Simulation summary

V3NbNi2 [P4/mmm]
functional: SCAN+rVV10
electronic DOS in a window of about ±0.2 eV centered on the Fermi energy: 1.363 states/eV per atom

WRu5Si4 [P4/mmm]
functional: r2SCAN meta-GGA
formation energy: -0.5 eV atom⁻¹

Mg2ZnBN3 [P63/mmc], -2.25% isotropic strain within the (0001) plane
functional: DFT (PBEsol)
reciprocal of the direction-averaged inverse hole effective mass: 0.436 mₑ
energy difference ΔE with respect to the unstrained lattice: 10.63 meV atom⁻¹
mean biaxial stress (tension positive): -6.426 GPa

Hg3ZnS2Te2 [P3m1], -1.2% isotropic strain within the (0001) plane
functional: r2SCAN meta-GGA
energy difference ΔE with respect to the unstrained lattice: 2.302 meV atom⁻¹
mean biaxial stress (tension positive): -1.038 GPa

Hf3Ni3Ge2Si [P-62m]
functional: SevenNet-0 (machine-learned potential)
cell volume per atom: 15 Å^3/atom

InAl4As4Sb [I-4m2], at 4 GPa
functional: r2SCAN meta-GGA
median ħω of optical transitions: 4.632 eV

CoCuAl [Imma]
functional: DFT (PBEsol)
cell volume per atom: 12 Å^3/atom

niobium [Im-3m], [110]–[001] shear strain: +1.8%
functional: r2SCAN meta-GGA
remark: doubtful: the k-mesh, or the interpolation on it, may be too coarse
energy difference ΔE with respect to the unstrained lattice: 0.203 meV atom⁻¹
shearing stress: 0.292 GPa

NbZrSe2Te2 [C2/m]
functional: r²SCAN+D3(BJ)
formation energy: -1.0 eV atom⁻¹

Sr2IrBiO6 [P-1]
functional: DFT (PBEsol)
remark: not the ground state
lattice parameter a: 5.677 Å
b: 5.778 Å
c lattice constant: 5.897 Å
theoretical density: 7.920 g/cm3
mean nearest-neighbour (NN) spacing: 2.108 Å

AuSnCo6In4 [P3m1]
functional: MACE-MPA-0 (machine-learned potential)
formation energy: 0.2 eV atom⁻¹

oxygen [P42/mnm]
functional: r²SCAN+D4
magnetic moment per atom: 1.0 Bohr magnetons per atom